DFT results

r²SCAN gives O2 Sr1 (Cmcm) (-2% uniaxial strain along [100]) a minimum optical phonon frequency ω_min at the Γ point (imaginary modes negative) of 85.15 cm⁻¹, a direction-averaged optical dielectric constant of 2.672 and a mean long-wavelength refractive index of 1.635. EAM (force field) gives Co5Al3 (Im-3m) a minimum optical phonon frequency ω_min at the Γ point (imaginary modes negative) of 37.27 cm⁻¹. optB88-vdW gives Ag2 F1 O2 Rh1 (P3̄m1) a minimum optical phonon frequency ω_min at the Γ point (imaginary modes negative) of -44.58 cm⁻¹. r²SCAN predicts that Cl1 Te1 Y1 (P4/nmm) has a minimum optical phonon frequency ω_min at the Γ point (imaginary modes negative) of 77.22 cm⁻¹, a κl,avg (300 K) of 3.163 W/(m·K), a κ_lat ⊥ c at 300 K of 3.618 W/(m·K), a lattice thermal conductivity in the c direction at 300 K of 2.254 W/(m·K) and an orientation-averaged phonon thermal conductivity at 300 K for isotopically pure material of 3.209 W/(m·K). PET-MAD-S 1.6+D3(BJ) (machine-learned potential) gives Br4 Ra1 Sr1 (R3̄m) a minimum optical phonon frequency ω_min at the Γ point (imaginary modes negative) of 40.88 cm⁻¹. r²SCAN gives Mg2 S3 Zn1 (Cc) (on the lattice of Mg2ZnSe3) a minimum optical phonon frequency ω_min at the Γ point (imaginary modes negative) of 86.65 cm⁻¹. PET-OMat-S+D3(BJ) (machine-learned potential) predicts that β-InSe has a minimum optical phonon frequency ω_min at the Γ point (imaginary modes negative) of 17.51 cm⁻¹. PET-OMAD-S (machine-learned potential) gives As2 Ta1 (P4/nmm) a minimum optical phonon frequency ω_min at the Γ point (imaginary modes negative) of 92.81 cm⁻¹. PBEsol gives As1 Ba1 Ge1 Ru2 (I4mm) a minimum optical phonon frequency ω_min at the Γ point (imaginary modes negative) of 98.88 cm⁻¹, a phonon-induced electrical resistivity parallel to the basal plane at 300 K of 29.77 μΩ·cm, a phonon-induced electrical resistivity in the c direction at 300 K of 14.31 μΩ·cm, a dimensionless electron–phonon coupling λel-ph of 0.237 and an electronic mean free path ℓ at 300 K of 9.689 nm. PBEsol predicts that Ba2SrP2O6 (C2/m) (on the lattice of Ba2SrB2O6) has a minimum optical phonon frequency ω_min at the Γ point (imaginary modes negative) of -530.0 cm⁻¹. PBEsol gives Al1 Co2 Rh1 (P4/mmm) a minimum optical phonon frequency ω_min at the Γ point (imaginary modes negative) of 127.8 cm⁻¹. r²SCAN gives Au1 K1 Na2 O2 (Pnnm) a minimum optical phonon frequency ω_min at the Γ point (imaginary modes negative) of 53.53 cm⁻¹. PET-MAD-S 1.6 (machine-learned potential) gives Ag2 Pt5 (I4/mmm) (on the lattice of Ag2Ru5) a minimum optical phonon frequency ω_min at the Γ point (imaginary modes negative) of 42.66 cm⁻¹. PBEsol gives Al1 Ga2 Ni2 (P3̄m1) (+1% biaxial strain in the (0001) plane) a minimum optical phonon frequency ω_min at the Γ point (imaginary modes negative) of 142.8 cm⁻¹. PET-OMAD-S (machine-learned potential) predicts that Pt1 Se1 (P4₂/mmc) has a minimum optical phonon frequency ω_min at the Γ point (imaginary modes negative) of 86.78 cm⁻¹. r²SCAN predicts that N1 Ti6 (P3̄1m) (+1.5% biaxial strain in the (0001) plane, other dimensions held) has a minimum optical phonon frequency ω_min at the Γ point (imaginary modes negative) of 170.6 cm⁻¹.